Simulation summary

According to rev-vdW-DF2, HCO(a) → CH(a) + O(a) on NiSi(111)-Ni/Si has a TS C···O distance (bond cleavage) of 1.92 Å, a magnitude of the imaginary vibrational wavenumber at the saddle point, slab kept rigid of 372 cm^-1, a q_Bader(ads) at the TS of -2.17 e and a ΔZPE‡ (forward) of -0.06 eV.

According to rev-vdW-DF2, CH3C(O)2CHC(CH3)O(ad) → acac(ad) + O(ad) on iridium (211) (acac: acetylacetonate) has a TS C···O distance (bond cleavage) of 1.84 Å, a magnitude of the imaginary vibrational wavenumber at the saddle point, slab kept rigid of 268 cm^-1, a q_Bader(ads) at the TS of -1.15 e and a ΔZPE‡ (forward) of -0.03 eV.

At the rev-vdW-DF2 level, CH3OH(a) → CH3(a) + OH(a) on bromine-precovered molybdenum (110) at 6.2 Br nm⁻² (cell cross-section 1.12 nm^2) (remark: a structure isn't fully relaxed) shows a TS C···O distance (bond cleavage) of 2.16 Å, a magnitude of the imaginary vibrational wavenumber at the saddle point, slab kept rigid of 378 cm^-1, a q_Bader(ads) at the TS of -0.44 e and a ΔZPE‡ (forward) of -0.18 eV.

At the rev-vdW-DF2 level, the reaction COOH* → CO* + OH* on Al/Rh-terminated RhAl(110) (remark: the saddle is mainly another motion than the bond's breaking) shows a TS C···O distance (bond cleavage) of 1.39 Å, a magnitude of the imaginary vibrational wavenumber at the saddle point, slab kept rigid of 53 cm^-1, a q_Bader(ads) at the TS of -0.41 e and a ΔZPE‡ (forward) of -0.04 eV.

At the rev-vdW-DF2 level, the reaction cyclo[C(CH2CH3)CH(O)CHCHCHCH]* → PhEt* + O* on Ru(10-11) (PhEt: ethylbenzene) shows a TS C···O distance (bond cleavage) of 1.83 Å, a magnitude of the imaginary vibrational wavenumber at the saddle point, slab kept rigid of 423 cm^-1, a q_Bader(ads) at the TS of -0.98 e and a ΔZPE‡ (forward) of -0.02 eV.

At the rev-vdW-DF2 level, the reaction CH2C(O)CHN(CH2)CH2O* → CH2N(CH2)CHC(CH2)O* + O* on Cu(111) shows a TS C···O distance (bond cleavage) of 2.11 Å, a magnitude of the imaginary vibrational wavenumber at the saddle point, slab kept rigid of 176 cm^-1, a q_Bader(ads) at the TS of -1.43 e and a ΔZPE‡ (forward) of -0.04 eV.

According to rev-vdW-DF2, the reaction CO* → C* + O* on Si-terminated tetragonal MoSi2(112) (remark: the surface itself rearranges) has a TS C···O distance (bond cleavage) of 1.83 Å, a magnitude of the imaginary vibrational wavenumber at the saddle point, slab kept rigid of 429 cm^-1, a q_Bader(ads) at the TS of -2.65 e and a ΔZPE‡ (forward) of -0.06 eV.

According to rev-vdW-DF2, decomposition of adsorbed CH3OH to adsorbed CH3 and adsorbed OH on Al/Co-terminated CoAl(110) (remark: the program warned about an electronic state) has a TS C···O distance (bond cleavage) of 2.25 Å, a magnitude of the imaginary vibrational wavenumber at the saddle point, slab kept rigid of 313 cm^-1, a q_Bader(ads) at the TS of -0.60 e and a ΔZPE‡ (forward) of -0.16 eV.

According to rev-vdW-DF2, the bond scission of adsorbed HCO that gives CH* and O* on cobalt (0001) has a TS C···O distance (bond cleavage) of 1.78 Å, a magnitude of the imaginary vibrational wavenumber at the saddle point, slab kept rigid of 384 cm^-1, a q_Bader(ads) at the TS of -1.07 e and a ΔZPE‡ (forward) of -0.06 eV.

According to rev-vdW-DF2, the dissociation of adsorbed CH3OH into adsorbed CH3 and OH on the Si-terminated C54 TiSi2(111) surface (remark: a structure isn't fully relaxed) has a TS C···O distance (bond cleavage) of 2.40 Å, a magnitude of the imaginary vibrational wavenumber at the saddle point, slab kept rigid of 107 cm^-1, a q_Bader(ads) at the TS of -0.73 e and a ΔZPE‡ (forward) of -0.18 eV.

According to rev-vdW-DF2, CH3N(CH3)CH2C(CH3)O(a) → CH3CCH2N(CH3)CH3(a) + O(a) on NiAl(110)-Al/Ni has a TS C···O distance (bond cleavage) of 2.21 Å, a magnitude of the imaginary vibrational wavenumber at the saddle point, slab kept rigid of 243 cm^-1, a q_Bader(ads) at the TS of -1.64 e and a ΔZPE‡ (forward) of -0.07 eV.

At the rev-vdW-DF2 level, the surface reaction CH3OH_ads → CH3_ads + OH_ads over W(110) (remark: a structure isn't fully relaxed) shows a TS C···O distance (bond cleavage) of 2.17 Å, a magnitude of the imaginary vibrational wavenumber at the saddle point, slab kept rigid of 362 cm^-1, a q_Bader(ads) at the TS of -0.46 e and a ΔZPE‡ (forward) of -0.17 eV.